Calculated properties

formula	space group	theory	remark	result
trigonal RbGaGeCl6	P312	SCAN+rVV10	-	electron effective mass 1.02 mₑ
tetragonal Hf2PdAu3	P4mm	r2SCAN	-	ΔEf -0.73 eV per atom
rhombohedral SnPb3S3Se	R3m	r2SCAN	without LO-TO splitting	highest Γ-point phonon frequency 231 cm-1
tetragonal KRb2BP2	I4/mmm	r2SCANh	-	volume 35.6 Å^3/atom